Simulation summary

hexagonal Ru (No. 194), randomly distributed substitutional Re on Ru sites, 25.0 per 100 lattice sites | PBEsol | density of states at the Fermi level 0.78 states/(eV atom)
hexagonal Co (No. 194), isolated 1.84 nm thick (11-20) slab, 15 atomic layers | PBEsol (remark: a lower magnetic state may have been missed) | density of states at the Fermi level 0.798 states/(eV atom)
hexagonal Al3Ir (No. 194), isolated 0.83 nm thick (10-10) slab, 7 atomic layers, both faces Al-terminated | PBEsol + non-self-consistent spin-orbit coupling on rescaled r²SCAN geometries | density of states at the Fermi level 0.245 states/(eV atom)
a-Rh50Ti50, melt-quenched | LDA on PBEsol geometries (remark: a learned potential made the glass) | density of states at the Fermi level 0.87 states/(eV atom)
orthorhombic HfSi2 (No. 63), free-standing [100] nanowire (d = 0.92 nm), 15 atoms per repeat, as Hf5Si10 | RPBE on rescaled r²SCAN geometries (remark: partly reconstructed from the ideal cut; its moments gain little, and may vanish with more k-points) | density of states at the Fermi level 0.492 states/(eV atom)
tetragonal CuAl2 (No. 140), randomly distributed substitutional Ir on Cu sites, 11.9 per 100 lattice sites, or 36% of the Cu sites | LDA on PBEsol geometries | density of states at the Fermi level 0.39 states/(eV atom)
cubic Cu (No. 225), randomly distributed substitutional Hf on Cu sites, 2.9 per 100 lattice sites | LDA on PBEsol geometries | density of states at the Fermi level 0.33 states/(eV atom)
a-Ru30Ta45C25, melt-quenched | LDA on PBEsol geometries (remark: a learned potential made the glass) | density of states at the Fermi level 0.56 states/(eV atom)
hexagonal NbSi2 (No. 180), free-standing [2-1-10] nanowire (d = 1.18 nm), 36 atoms per repeat, as Nb12Si24 | r2SCAN (remark: partly reconstructed from the ideal cut; magnetic here, unlike the bulk, perhaps spuriously; functionals differ widely on its moments; its moments gain little, and may vanish with more k-points) | density of states at the Fermi level 0.382 states/(eV atom)
cubic OsAl (No. 221), isolated 1.82 nm thick (111) slab, 21 atomic layers, both faces Al-terminated | PBEsol on rescaled r²SCAN geometries | density of states at the Fermi level 0.795 states/(eV atom)
trigonal Cu2Al3 (No. 164), free-standing [0001] nanowire (d = 1.22 nm), 40 atoms per repeat, as Al24Cu16 | RPBE on rescaled r²SCAN geometries | density of states at the Fermi level 0.465 states/(eV atom)
CoAl (Pm-3m), antisite disorder, long-range order parameter 0.00, where 1 is ordered and 0 random, begun with parallel moments | PBEsol (remark: the lattice partly rebuilt itself on relaxing; a cell changed shape, which a film might not allow) | density of states at the Fermi level 0.83 states/(eV atom) | energy above the perfect crystal 0.367 eV/atom